We ran Stillinger-Weber (force field) on Cd2Zn5S4Se3 (#160) and found that its bulk modulus is 74 GPa.
We ran GGA-PBEsol on SrLiAs (#187) and found that its single-crystal elastic constant C13 is 10.17 GPa, its single-crystal elastic constant C33 is 90.67 GPa, its single-crystal elastic constant C44 is 19.24 GPa, its Voigt-Reuss-Hill Poisson ratio ν_VRH is 0.213, its aggregate compressional wave velocity VP is 4.457 km/s and its transverse wave speed cT in a polycrystalline solid is 2.690 km/s.
When GaAl5Sb5As (#8) is calculated with HSE06, the calculated minimum direct band gap is 1.500 eV and the reciprocal of the direction-averaged inverse hole effective mass is 0.185 m0.
When SbInO3 (#33) is calculated with GGA-PBEsol, the bulk modulus is 96 GPa.